Computed values

Crystal & Space group & Case & Theory & Remark & Result \\
\hline
amorphous phase of In-Ga-Zn-O with 1:3:6 cation stoichiometry & - & Zn atom (bonded to 4 O; 3.79 Å from the defect) at an O vacancy holding one H (charge -1; as H on metal; the missing O was bonded to 2 Ga and 2 Zn; nearest metals Zn at 1.8 Å, Zn at 2.2 Å, Ga at 2.7 Å, Ga at 3.1 Å and Ga at 3.4 Å) & r2SCAN & such values missed their lab check; a learned potential made the glass; it may ionize in a larger cell; metals trap two of the electrons, and in HSE06 such forms are almost never as stable as charge +1; the sign means little, as η is near 1 & ⁶⁷Zn C_Q 20.3 MHz; quadrupole asymmetry parameter η 0.93 \\
cassiterite (SnO2) & - & O_i, net spin 1 μB at charge +1 and 0 μB at charge 0 & DD-r²SCAN + one-dimensional multiphonon theory with HSE06 coupling & the carrier changes its orbital on the way; from an extrapolated curve; other routes probably dominate; such values missed their lab check badly, and real capture can be far faster & direct nonradiative multiphonon hole capture cross section at room temperature, initial charge state 0 8.2e-19 cm² \\
beryllium-doped AlAs (F-43m) with a dopant concentration of 6.8×10²⁰ atoms/cm³ (3.12% of the aluminum replaced) & - & periodic array of neutral dopants, at the undoped r2SCAN lattice, no spin-orbit coupling & HSE06 on r²SCAN geometries & not checked against measurements & Fermi level position below the VBM in a rigid-band model of the undoped host with the same number of holes 0.150 eV; density of states at the Fermi energy for a rigid-band model of the pristine host with equal hole density 6.7e+21 per eV per cm³ \\
gaseous SnMeF3 & - & name: trifluoro(methyl)tin & G0W0@ωB97X-D3(BJ)//ωB97X-D3(BJ) & not checked against measurements & E_B of occupied level 2 (numbered from the HOMO, degenerate levels grouped) 14.6 eV; E_B of occupied level 3 (numbered from the HOMO, degenerate levels grouped) 14.9 eV; E_B of occupied level 4 (numbered from the HOMO, degenerate levels grouped) 15.6 eV; E_B of occupied level 5 (numbered from the HOMO, degenerate levels grouped) 16.3 eV; E_B of occupied level 6 (numbered from the HOMO, degenerate levels grouped) 18.4 eV; E_B of occupied level 7 (numbered from the HOMO, degenerate levels grouped) 24.2 eV \\
reaction CoCp(CO)2* → CoCp(CO)* + CO* on Si-terminated CoSi2(111) precovered with 8.1 H per nm² & - & 1.49 nm² cell & harmonic transition-state theory on optB88-vdW//rev-vdW-DF2 & the same calculation in rev-vdW-DF2 missed its lab check on clean surfaces' barriers; the layer has a lower arrangement that the search missed; may be too fast, as any rise to the separated fragments isn't counted & lg(k_fwd/s⁻¹) at 200 °C 5.1; lg(k_fwd/s⁻¹) at 300 °C 6.3; lg(k_fwd/s⁻¹) at 400 °C 7.2; log10 of the reactive sticking coefficient at 300 °C, neglecting site blocking by the layer 0.0 \\
reconstructed clean monoclinic HfO2(001) in which each replaced O then gave way to 2 Cl, at 5.7 per nm² & - & recoil ejection of HfCl4 from the surface, kick along the outward normal to the group HfCl4 as a whole with ligands that it shared with its neighbours, which has 1 Hf-O and 2 Cl-Hf bonds to the surface and whose Hf lies 1.98 Å below the highest atom, 1.06 nm² cell at 0 K & r2SCAN & on a coarse k-mesh that may miss the band edges & theoretical pre-recoil slab bandgap 4.28 eV \\
SiC & F-43m & in shear on (001) along [100], other stresses relaxed & PBEsol & - & true shear stress at a shear strain of 1.4% 3.41 GPa; true shear stress at a shear strain of 3.5% 8.50 GPa; true shear stress at a shear strain of 7% 16.9 GPa; true shear stress at a shear strain of 10.5% 25.0 GPa; true shear stress at a shear strain of 14% 32.5 GPa; true shear stress at a shear strain of 17.5% 38.9 GPa \\
wurtzite AlN & P63mc & Ge_Al-V_Al complex, charge -1, spin 1/2, about Cs symmetry, nucleus: N with 3 Al at 1.87 Å, with the most spin & PBEsol on HSE06 geometries & - & isotropic ¹⁴N hfcc 18.3 MHz; axial part b of the ¹⁴N hyperfine interaction (A∥ = a_iso + 2b) 26.6 MHz; ¹⁴N NQCC 3.61 MHz; integrated spin magnetization in the atom's Voronoi volume 0.582 electrons \\
reaction in which HF, acting with the H3O⁺ cation, splits the Zr–O bond of Zr(OSiH3)2(OH)–OSiH3 (a cluster model of zirconium silicate) in water & - & 3 further explicit waters, etchant at 1 mol/L, its parts already together, a path on which the metal first binds the new group & PBE0-D3(BJ)/SMD//B3LYP-D4 & this method missed its lab check; includes the metal's uptake of water; the metal may hold too few waters; forms with a further bridge, which can be much lower, were left out & ΔG(TS3, Zr–O cleavage) vs. separated reactants at 25 °C -38.1 kJ/mol; Gibbs free energy of the product complex relative to the separated reactants at 25 °C -55.4 kJ/mol \\
MgZnSe2 & P-4m2 & As_Se, an ordered alloy & G0W0 from r²SCAN + r²SCAN+rVV10 relaxation energies & a charge may not be stable; the host's gap may be too narrow; not converged with the cell's size; not checked against measurements & trap level E_t − E_v (+1/+2) 0.19 eV; trap level E_t − E_v (0/+1) 0.70 eV \\
cubic GaAs & - & N_As-Sn_Ga complex, in its lowest form at each charge & HSE06 & - & formation energy relative to the unstrained crystal at -1.5% hydrostatic volume strain, defect charge 0 -102 meV; formation energy relative to the unstrained crystal at +1.5% hydrostatic volume strain, defect charge 0 96 meV; strain-induced change in formation energy of the defect in charge state 0, most favourable orientation, (001) biaxial strain of -2% -180 meV; strain-induced change in formation energy of the defect in charge state 0, most favourable orientation, (001) biaxial strain of +2% 129 meV; formation enthalpy change of the defect in charge state 0 with uniaxial loading along [110] to -1% strain, preferred orientation -65 meV; formation enthalpy change of the defect in charge state 0 with uniaxial loading along [110] to +1% strain, preferred orientation 7 meV \\
MgZnO2 & Pmc21 & Ar_i, an ordered alloy & DD-RSH-CAM & the carriers may be the host's own; a lower state may be missing; a further charge may be stable; this method missed its lab check & lowest stable charge state 0.00 e \\